DFT results

formula & case & method & strain energy [meV per atom] & uniaxial tensile stress (negative in compression) [GPa] \\
\hline
zircon (ZrSiO₄) & uniaxial strain ∥ [110]: -4.5%, transverse dimensions constant & rigid-ion Morse (force field) & 28.32 & -19.08 \\